Calculated properties

formula; system; functional; remark; mean height above the valence-band top of the Zr d level resonant with the conduction band [eV]; onset of the Zr d band within the conduction band, measured from the valence band top [eV]; high-energy edge of the zirconium d level in the conduction band, measured from the top of the valence band [eV]; fractional occupancy f of the Zr d resonance in the conduction band [%]; Zr site-projected character of the CB-resonant Zr d state [%]
β-Ga2O3 (space group C2/m) doped with 6.3×10²⁰ cm⁻³ Zr substituting for 1.67% of the Ga; dopants: neutral and periodic, site neighbors: 6 O, lattice: undoped r2SCAN, SOC: off; TASK on r2SCAN geometries; not checked against measurements; 5.78; 5.49; 5.98; 0.0; 70
InGaZnO4 (R3m) with Zr on 25% of the Ga sites (3.1×10²¹ cm⁻³); crystal with Ga and Zn in separate layers, periodic array of neutral dopants, at the undoped r2SCAN lattice, no spin-orbit coupling; DFT-r2SCAN; not checked against measurements; 5.10; 4.67; 5.55; 0.0; 60
SnO2:Zr (P42/mnm, 3.12% of Sn sites, [Zr] = 8.6×10²⁰ cm⁻³); periodically repeated neutral dopants, lattice constants fixed at the undoped r2SCAN values, no SOC; TASK on r2SCAN geometries; not checked against measurements; 5.90; 5.08; 6.49; 0.0; 60
β-Ga2O3 (space group C2/m) doped with 9.5×10²⁰ cm⁻³ Zr substituting for 2.5% of the Ga; dopants: neutral and periodic, site neighbors: 6 O, lattice: undoped r2SCAN, SOC: off; TASK on r2SCAN geometries; not checked against measurements; 5.84; 5.61; 6.04; 0.0; 69